Calculated properties

Hg5Se4Te in R3m (+2.4% uniaxial strain along [0001], other dimensions held) was studied in GGA-PBEsol, where its strain energy per atom equals 4.129 meV per atom and its longitudinal stress in uniaxial tension (+) or compression (−) equals 1.825 GPa.

Within PET-OMAD-S (machine-learned potential), chalcopyrite ZnSiN2 (+1% biaxial strain in the (001) plane, other dimensions held) is found to have a strain energy per atom of 2.795 meV per atom and an average in-plane normal stress (+ tensile, − compressive) of 4.282 GPa.

Within DFT-LDA, tetragonal SiTe2 in I-42d, #122 (+1.6% uniaxial strain along [001], other dimensions held) (remark: doubtful: it relaxed to a cell whose proportions differ from the given one's by over 8%) is found to have a strain energy per atom of 0.568 meV per atom and a longitudinal stress in uniaxial tension (+) or compression (−) of 0.577 GPa.

Within Stillinger-Weber (force field), monoclinic Hg2Zn4TeSSe4 in C2, #5 (+2.4% shear strain between [100] and [010]) is found to have a strain energy per atom of 1.283 meV per atom and a shear stress τ of 0.696 GPa.

wurtzite BeSe in P6_3mc, #186 (+1.5% biaxial strain in the (11-20) plane) was studied in mBEEF, where its strain energy per atom equals 4.299 meV per atom and its average in-plane normal stress (+ tensile, − compressive) equals 2.730 GPa.

Within r²SCAN+D3(BJ), w-BN in P6_3mc, #186 (-1% biaxial strain in the (11-20) plane) is found to have a strain energy per atom of 4.141 meV per atom and an average in-plane normal stress (+ tensile, − compressive) of -11.17 GPa.

cubic GeSi7 in P-43m, #215 (+2.4% uniaxial strain along [111]) was studied in Tersoff (force field), where its strain energy per atom equals 5.982 meV per atom and its longitudinal stress in uniaxial tension (+) or compression (−) equals 3.923 GPa.

Within DFT-LDA, GaAlTeS in P3m1 (-2.4% biaxial strain in the (0001) plane) is found to have a strain energy per atom of 10.15 meV per atom and an average in-plane normal stress (+ tensile, − compressive) of -2.778 GPa.

Within PET-OMat-S (machine-learned potential), tetragonal MnGaGe in P4/nmm, #129 (-2.4% biaxial strain in the (100) plane) is found to have a strain energy per atom of 9.534 meV per atom and an average in-plane normal stress (+ tensile, − compressive) of -4.562 GPa.

Within r²SCAN, wurtzite InP (+0.5% uniaxial strain along [1-100]) is found to have a strain energy per atom of 0.193 meV per atom and a longitudinal stress in uniaxial tension (+) or compression (−) of 0.482 GPa.

kesterite Cu2ZnGeS4 (+3% biaxial strain in the (110) plane, other dimensions held) was studied in r²SCAN, where its strain energy per atom equals 18.94 meV per atom and its average in-plane normal stress (+ tensile, − compressive) equals 5.100 GPa.

ScInN2 in R-3m (+1.5% biaxial strain in the (0001) plane) was studied in PET-OMAD-S (machine-learned potential), where its strain energy per atom equals 6.666 meV per atom and its average in-plane normal stress (+ tensile, − compressive) equals 5.865 GPa.

half-Heusler ZrPtSn (+3% uniaxial strain along [001]) was studied in WC, where its strain energy per atom equals 8.388 meV per atom and its longitudinal stress in uniaxial tension (+) or compression (−) equals 4.308 GPa.

HfAl2Mn3 in P4/mmm (+1.8% shear strain between [100] and [001]) was studied in MACE-MPA-0 (machine-learned potential), where its strain energy per atom equals 1.330 meV per atom and its shear stress τ equals 1.661 GPa.

zinc-blende MgSe in F-43m, #216 (+2.25% biaxial strain in the (111) plane) was studied in PET-MAD-S 1.6 (machine-learned potential), where its strain energy per atom equals 7.439 meV per atom and its average in-plane normal stress (+ tensile, − compressive) equals 1.957 GPa.

Within PET-MAD-S 1.6 (machine-learned potential), Y6MoO12 in R-3 (+3% uniaxial strain along [11-20]) is found to have a strain energy per atom of 5.408 meV per atom and a longitudinal stress in uniaxial tension (+) or compression (−) of 4.268 GPa.

Within r²SCAN+D3(BJ), monoclinic ZrS3 in P2_1/m, #11 (-3% uniaxial strain along [010]) is found to have a strain energy per atom of 9.215 meV per atom and a longitudinal stress in uniaxial tension (+) or compression (−) of -4.819 GPa.

zinc-blende CdTe in F-43m (+1% biaxial strain in the (110) plane) was studied in GGA-PBEsol, where its strain energy per atom equals 1.406 meV per atom and its average in-plane normal stress (+ tensile, − compressive) equals 0.659 GPa.

tetragonal BeZnSe2 in P-4m2, #115 (+1% uniaxial strain along [001]) was studied in CHGNet 0.3.0 (machine-learned potential), where its strain energy per atom equals 0.309 meV per atom and its longitudinal stress in uniaxial tension (+) or compression (−) equals 0.460 GPa.

hexagonal ZnTe in P6_422, #181 (-1.6% uniaxial strain along [1-100]) was studied in bond-order (force field) (remark: doubtful: it relaxed to a cell whose proportions differ from the given one's by over 8%), where its strain energy per atom equals 1.062 meV per atom and its longitudinal stress in uniaxial tension (+) or compression (−) equals -0.856 GPa.

trigonal InCdGaF6 in P312, #149 (+1.2% biaxial strain in the (0001) plane) was studied in GGA-PBEsol, where its strain energy per atom equals 1.347 meV per atom and its average in-plane normal stress (+ tensile, − compressive) equals 1.071 GPa.

Within GGA-PBEsol, bixbyite In2O3 (+3% biaxial strain in the (111) plane, other dimensions held) (remark: doubtful: two programs disagree under PBEsol) is found to have a strain energy per atom of 24.18 meV per atom.

Within GGA-PBEsol, monoclinic HgZnCdSe3 in Cc, #9 (+2% uniaxial strain along [010]) is found to have a strain energy per atom of 1.668 meV per atom and a longitudinal stress in uniaxial tension (+) or compression (−) of 1.016 GPa.

rhombohedral MgCd4S5 in R3m, #160 (-2.4% biaxial strain in the (11-20) plane) was studied in PET-MAD-S 1.6 (machine-learned potential), where its strain energy per atom equals 7.466 meV per atom and its average in-plane normal stress (+ tensile, − compressive) equals -1.969 GPa.

Within r²SCAN, tetragonal Al2PAs in P-4m2, #115 (-2% biaxial strain in the (110) plane) is found to have a strain energy per atom of 7.326 meV per atom and an average in-plane normal stress (+ tensile, − compressive) of -2.764 GPa.

Within r²SCAN, cubic HgTe in F-43m, #216 (-2.4% biaxial strain in the (001) plane) is found to have a strain energy per atom of 4.917 meV per atom and an average in-plane normal stress (+ tensile, − compressive) of -0.951 GPa.

rock-salt MgO (+2% uniaxial strain along [001], other dimensions held) was studied in optPBE-vdW, where its strain energy per atom equals 2.921 meV per atom and its longitudinal stress in uniaxial tension (+) or compression (−) equals 5.049 GPa.

Within r²SCAN, tetragonal Fr2RbH3 in I4/mmm, #139 (-3% biaxial strain in the (100) plane) is found to have a strain energy per atom of 4.156 meV per atom and an average in-plane normal stress (+ tensile, − compressive) of -0.718 GPa.

monoclinic In2Ti2O7 in C2/m, #12 (-3% biaxial strain in the (001) plane) was studied in GGA-PBEsol, where its strain energy per atom equals 16.54 meV per atom and its average in-plane normal stress (+ tensile, − compressive) equals -6.599 GPa.

Within CHGNet 0.3.0 (machine-learned potential), monoclinic NaLa2TaO6 in P2_1/c, #14 (-0.8% biaxial strain in the (010) plane) is found to have a strain energy per atom of 0.701 meV per atom and an average in-plane normal stress (+ tensile, − compressive) of -1.006 GPa.

L12 FePd3 (+3% biaxial strain in the (110) plane) was studied in SevenNet-l3i5 (machine-learned potential), where its strain energy per atom equals 25.01 meV per atom and its average in-plane normal stress (+ tensile, − compressive) equals 9.026 GPa.

Within PET-MAD-S 1.6 (machine-learned potential), TaP in I41md (-1.2% uniaxial strain along [001]) is found to have a strain energy per atom of 1.234 meV per atom and a longitudinal stress in uniaxial tension (+) or compression (−) of -2.176 GPa.